First-principles data

Formula	Functional	E_m [eV]
Ge migration along Si¹⁺–Si²⁺–O in model C of the Si(110)/SiO₂ interface (entry 38, Si–Si bond length 2.36 Å, Si–O–Si angle 139°)	PET-MAD (a learned potential)	0.45